Calculated properties

[HSE06] O interstitial near the o-Hf0.5Zr0.5O2(100)/a-SiO2 interface, on the amorphous SiO2 side of interface 1 at 1.2 Å, 1 O + 1 Si neighbours in the +2 state and 1 Hf + 1 Si in the -2 state (remark: one site in one model; includes a wider rearrangement of the stack; the defect moves or rebonds away from this site; its depth differs with its charge; this method missed its lab check): +1/0 CTL referenced to the VBM of amorphous SiO2 = 2.32 eV, Ec − E(+1/0), amorphous SiO2 = 5.15 eV
[PBEsol] RuAl (Pm-3m, no. 221), random substitution of aluminum by vanadium, 2.8 defects per 100 lattice sites, i.e. 6% of the Al sublattice: density = 8.14 g/cm³, volume dilatation referred to a perfect lattice of as many sites (uncertain by no less than 0.5 percentage points) = 0.0 %
[HSE06-D3(BJ)//r2SCAN+rVV10] stepped (000-1) surface of 4H-SiC (bilayer step height), all other surface sites capped by H, reaction H(g) + CH3* → CH4(g) (abstraction by a radical) at a surface Si atom at a step's edge, co-adsorbed H on an adjacent Si, slab supercell with 2.62 nm² surface area per side (remark: not checked against measurements): E_ads of the unreacted molecule (negative = bound) = -0.05 eV, energy change from separated reactants to products still adsorbed on the surface = -1.16 eV, desorption energy of the gaseous product = 0.17 eV
[ωB97M-V/C-PCM//B3LYP-D4] aqueous OH⁻ attack on the Sn-O bond joining Sn(CH3)2(OH) and OSn(OH)2CH3 in a tin-oxo resist cluster model, 3 more waters included explicitly, 1 mol dm⁻³ etchant, proceeds by hydrolysis (remark: this method missed its lab check; includes the metal's uptake of water; the metal may hold too few waters; forms with a further bridge, which can be much lower, were left out): complexation free energy at 25 °C (reactant complex minus separated reactants) = -45.3 kJ mol⁻¹, G_rel of the product complex (25 °C, reference: infinitely separated reactants) = -32.0 kJ mol⁻¹
[r2SCAN+rVV10//rev-vdW-DF2] the reaction Ti(N(CH3)2)2Cl2(g) + 2 SiHCl3(g) + 2 H2(g) → TiSi2(s) + 2 CH3NCH2(g) + 8 HCl(g) (remark: this method missed its lab check, putting depositions too far uphill): reaction energy without zero-point or thermal corrections = 9.71 eV, Gibbs reaction energy at 200 °C, all gases at 1 bar each = 6.05 eV, Gibbs reaction energy at 300 °C, all gases at 1 bar each = 5.37 eV, Gibbs reaction energy at 400 °C, all gases at 1 bar each = 4.69 eV
[HSE06] ZB InP, H–O defect pair (H_i–O_P), charge +1, spin 1/2, about C3v symmetry, nucleus: In with 1 H at 2.42 Å and 3 P at 2.54 Å, 2.42 Å from the atom with the most spin (remark: this charge is never the stable one; the isotropic part lacks core polarization): smallest-magnitude principal value of the ¹¹⁵In hyperfine tensor = 1086 MHz, A(¹¹⁵In) principal value (second largest in magnitude) = 1086 MHz, principal ¹¹⁵In hyperfine coupling constant of largest magnitude = 1475 MHz
[r2SCAN] an extra Ag atom in amorphous LaAlO3, charge +1, mean over cells (remark: a learned potential made the glass): atoms-in-molecules charge of Ag at the migration TS = 0.49 e, transition-state total magnetic moment for migration = 0.0 μ_B, nearest-neighbor distance of Ag at the transition state of migration = 2.14 Å, E_strain of the glass (transition state of migration) = 1.79 eV
[LDA] polar orthorhombic (Pca21) Hf0.5Zr0.5O2 with Ba on 3.12% of the cation sites and compensating vacancies on 1.56% of the O sites, in-plane lattice fixed to the polar phase's (111) plane at -3% biaxial strain, most stable orientation of this phase, one Zr16Hf15BaO63 special quasirandom structure (remark: not checked against measurements): shortest cell edge in the pseudocubic setting = 4.949 Å, intermediate axis length of the pseudocubic unit cell = 4.983 Å, max(apc, bpc, cpc) = 5.150 Å
[HSE06] monoclinic HfO2, F–Ba defect pair (F_O–Ba_Hf), charge 0, spin 1/2, on the O site with 3 Hf at a mean 2.08 Å, about C1 symmetry, nucleus: Ba with 1 F at 2.40 Å and 7 O at 2.40 to 3.25 Å, part of the defect, 4.43 Å from the atom with the most spin (remark: this charge is never the stable one): quadrupole coupling constant eQV_zz/h of ¹³⁷Ba = -114 MHz, asymmetry parameter η = 0.54, net spin within the atom's Voronoi cell = 0.023 electrons, spin-up minus spin-down s occupation in the atom's PAW sphere = 0.002 electrons, l = 1 component of the spin population in the atom's PAW sphere = 0.015 electrons, Nd↑ − Nd↓ in the atom's PAW sphere = 0.009 electrons
[HSE06 on r2SCAN geometries] amorphous In-Ga oxide (In:Ga = 2:1), O atom (bonded to 3 In and 1 Ga at 1.92 to 2.39 Å), defect-free, quenched sample 5 (remark: such values missed their lab check; a learned potential made the glass): ¹⁷O quadrupole coupling constant (C_Q) = 2.71 MHz
[r2SCAN] Au at the Mo(110)/bcc Ta(110) coincidence interface, Γ = 1/0.63 atoms/nm², 9:8 interface supercell, twisted by 19.5°, Ta lattice strained 1.1% and 1.1% (remark: not checked against measurements; an idealized interface, with no sites tried inside the Ta; an atom of the conductor has entered the other material): ΔE_seg (free surface) for a solute moving from a bulk Mo substitutional site onto the Mo fracture surface, negative if bound = -2.84 eV
[ωB97M-V/SMD//B3LYP-D4 with no outer waters] neutral complex [Ce(HPO4)(H2PO4)(H2O)4] in water, distorted pentagonal bipyramidal, doublet, ligand bound by 3 phosphoryl O, protonated at phosphoryl O ×3; ligand, in any protonation state: phosphate: highest occupied MO energy = -8.870 eV, energy of the lowest unoccupied molecular orbital (which may be diffuse) = 0.354 eV, implicit solvation energy = -520.2 kJ mol⁻¹, dipole moment = 39.32 D